gas-phase reaction Ga(OtBu)3 + H2S → Ga(OtBu)2(SH) + tBuOH
functional: PBE0-D3(BJ)
remark: not checked against measurements
reaction enthalpy at 298 K: -33.0 kJ/mol
reaction entropy at 298 K and 1 bar: 43 J/(mol K)

AlN (aluminium nitride), Au_Al, q = -2, w/o free-carrier scattering, directional avg.
functional: HSE06 (partly with r2SCAN force constants) + T-matrix and Boltzmann transport
remark: the same calculation in r2SCAN missed its lab check on dopants that give free carriers; the defect's scattering is probably a little low; may not be converged in the phonon mesh; from a small supercell, whose images affect the defect strongly
threshold defect concentration (lowering the lattice thermal conductivity at 300 K by 10%): 2.4e+18 cm⁻³
threshold defect concentration (lowering the lattice thermal conductivity at 300 K by 50%): 4.6e+19 cm⁻³

gas-phase reaction P(NEtMe)3 → P(NHMe)(NEtMe)2 + C2H4
functional: CCSD(T)//PBE0-D3(BJ)
remark: not checked against measurements
activation enthalpy at 298 K (one step): 271.0 kJ/mol

non-crystalline In–Ga–Zn oxide with [In]:[Ga]:[Zn] = 5:1:3, O atom (neighbours In at 2.10 Å (which has 5 O), In at 2.11 Å (6 O), In at 2.15 Å (6 O)), defect-free quenched configuration #1, spectral broadening 1 eV, measured ZnO peak used as the energy calibration standard
functional: r2SCAN with a full core hole
remark: such values missed their lab check; a learned potential made the glass
onset of the O K-edge absorption (where the cross-section reaches 0.25 Mb): 531.22 eV
centroid of the O K-edge absorption (over 528 to 548 eV): 538.20 eV
peak energy of the O K-edge absorption (1st of 4 peaks): 532.8 eV
peak energy of the O K-edge absorption (2nd of 4 peaks): 534.5 eV
peak energy of the O K-edge absorption (3rd of 4 peaks): 537.4 eV
peak energy of the O K-edge absorption (4th of 4 peaks): 544.6 eV

gas-phase reaction Ru(EtCp)Me(CO)2 + H2 → Ru(EtCp)H(CO)2 + CH4
functional: transition-state theory on ωB97M(2)//PBE0-D3(BJ)
remark: not checked against measurements; oxidative addition wasn't searched
log10 of the rate per molecule in s⁻¹ under 100 Pa of the co-reactant (200 °C): -19.0
log10 of the rate per molecule in s⁻¹ under 100 Pa of the co-reactant (300 °C): -14.9
log10 of the rate per molecule in s⁻¹ under 100 Pa of the co-reactant (400 °C): -12.0

phenol adsorbed on bare NiSi(010), in the setting Pnma, whose b is the shortest axis, 0.89 intact molecules per nm²
functional: r2SCAN+rVV10
remark: not checked against measurements; the thin slab distorts; the surface is metastable, as it has a lower form
adsorption energy (negative if bound): -1.77 eV

Si (elemental silicon), Re_i, total magnetization (μB): 1 for q = 0, 2 for q = -1
functional: DFT (r2SCAN)
remark: the spin is unsure; this method missed its lab check
transition level above valence band (0/-1): 0.76 eV
transition level below conduction band (0/-1): 0.01 eV
experiment: Si (Fd-3m): defect level below the conduction band = 0.07 eV (for Re, acceptor, interstitial, DLTS), defect level below the conduction band = 0.07 eV (for Re, acceptor, probably interstitial)

B at the Σ11 (113)[1-10] symmetric tilt grain boundary in fcc Ir, interstitial, 2.72 solute atoms per nm²
functional: r2SCAN + Landauer transport
remark: this method missed its lab check on pure metals' clean boundaries; may not be converged
specific resistance added to the clean boundary's: 0.005 fΩ m²
specific resistance: 0.289 fΩ m²
mean electron reflection probability: 37.1 %
Landauer conductance per area: 1.282 ×10¹⁵ S/m²